Calculated properties

Crystal & Case & Theory & Remark & Initial-state contribution to the In 1s binding energy shift from the average over In atoms in the defect-free film [eV] & Initial-state contribution to the In 1s binding energy shift, referenced to the same atom with no defect present [eV] \\
\hline
a-InGaZnO (In:Ga:Zn = 3:1:1) & In atom (bonded to 6 O; 3.44 Å from the defect) at interstitial H (charge -1; as H on metal; nearest metals In at 1.9 Å, In at 2.0 Å, Zn at 2.7 Å, Ga at 2.9 Å and In at 3.4 Å) & r²SCAN & not checked against measurements; a learned potential made the glass; usually not the lowest form at this charge; without the cell's charged background, about 0.2 eV higher per unit of positive charge; with the core hole its sign may differ & 0.06 & -0.20 \\
amorphous In-Ga oxide (In:Ga = 1:2) & In atom (bonded to 6 O; 3.19 Å from the defect) at an O vacancy holding one H (charge +1; as H on metal; the missing O was bonded to 1 In and 2 Ga; nearest metals Ga at 1.9 Å, In at 2.3 Å, Ga at 2.5 Å, Ga at 2.8 Å and Ga at 3.5 Å) & r²SCAN & not checked against measurements; a learned potential made the glass; without the cell's charged background, about 0.2 eV higher per unit of positive charge; with the core hole its sign may differ & 0.02 & 0.04 \\
a-InGaZnO (In:Ga:Zn = 4:1:1) & In atom (bonded to 5 O; to 6 O without the defect; 2.50 Å from the defect) at an O vacancy (charge +2; the missing O was bonded to 2 In, 1 Ga and 1 Zn; nearest metals Zn at 2.2 Å, Ga at 2.3 Å, In at 2.5 Å, In at 2.5 Å and Ga at 3.2 Å) & r²SCAN & not checked against measurements; a learned potential made the glass; includes a lasting rearrangement of the glass; without the cell's charged background, about 0.2 eV higher per unit of positive charge; with the core hole its sign may differ & 0.14 & 0.01 \\
amorphous indium-gallium oxide (2:1 In:Ga) & In atom (with a share of the trapped electrons; neighbours O at 2.18, 2.20, 2.23 and 2.27 Å; nearest metal Ga at 2.64 Å; 2.55 Å from the defect) at interstitial H (charge -1; as a hydroxyl; nearest metals In at 2.6 Å, In at 2.8 Å, In at 2.8 Å, In at 2.8 Å and Ga at 2.8 Å) & r²SCAN & not checked against measurements; a learned potential made the glass; metals trap two of the electrons, and in HSE06 such forms are almost never as stable as charge +1; includes a lasting rearrangement of the glass; without the cell's charged background, about 0.2 eV higher per unit of positive charge; with the core hole its sign may differ & 0.60 & 0.56 \\